First-principles data

Crystal	Symmetry	System	Method	Remark	Result
Mo2S3Te	Imm2	+1.6% strain along the [100] axis, no transverse cell relaxation	PBE+D3(BJ)	-	reciprocal of the direction-averaged inverse hole effective mass 2.025 m₀; strain energy per atom 2.697 meV atom⁻¹; tension-positive uniaxial stress 2.977 GPa
aluminum indium nitride (Al2InN3)	P-3m1	-	LDA	doubtful	reciprocal of the direction-averaged inverse hole effective mass 0.760 m₀
Al5P3As2	R3m	-	PBE	-	reciprocal of the direction-averaged inverse hole effective mass 0.385 m₀
SiO2	I4/mcm	-	PBE+D3(BJ)	-	reciprocal of the direction-averaged inverse hole effective mass 2.705 m₀
Si2CGe	I-42d	+1% equibiaxial strain in (001)	GFN1-xTB (tight binding)	doubtful	reciprocal of the direction-averaged inverse hole effective mass 0.645 m₀
HfGeTi2O8	Pmm2	+2.25% shear deformation between [010] and [001]	LDA	-	reciprocal of the direction-averaged inverse hole effective mass 2.259 m₀
barium strontium titanium oxide (BaSrTi2O6)	P4/mmm	-2.4% equibiaxial strain in (100)	revPBE	doubtful	reciprocal of the direction-averaged inverse hole effective mass 1.186 m₀
Mg3Y2Bi4 intermetallic	P-43m	-	mBJ	-	reciprocal of the direction-averaged inverse hole effective mass 0.395 m₀
Ti4PdPt3Sn4 intermetallic	P-43m	+4.5% shear deformation between [110] and [001]	BLYP	-	reciprocal of the direction-averaged inverse hole effective mass 0.813 m₀
MoSeTe	P63mc	-	LDA	-	reciprocal of the direction-averaged inverse hole effective mass 0.945 m₀
AgHF2	R-3m	-	r2SCAN	doubtful	reciprocal of the direction-averaged inverse hole effective mass 5.631 m₀
scandium gallium oxide (ScGaO3)	R32	-	PBE	-	reciprocal of the direction-averaged inverse hole effective mass 3.030 m₀
yttrium tantalum niobium oxide (Y2TaNbO8)	C2	+2% equibiaxial strain in (001)	PBEsol	-	reciprocal of the direction-averaged inverse hole effective mass 1.808 m₀; strain energy per atom 6.323 meV atom⁻¹; ⟨σ_∥⟩ (tension positive) 4.200 GPa
HfZrO4	Pc	at 4 GPa	PBEsol	doubtful	reciprocal of the direction-averaged inverse hole effective mass 2.382 m₀
scandium silver titanium oxide (ScAgTi2O6)	I-42m	-	mBJ	doubtful	reciprocal of the direction-averaged inverse hole effective mass 1.896 m₀
In5Ga3Te3Se5	Cm	-3% uniaxial strain along [010], other dimensions held	LDA	-	reciprocal of the direction-averaged inverse hole effective mass 0.106 m₀; strain energy per atom 6.217 meV atom⁻¹; tension-positive uniaxial stress -2.401 GPa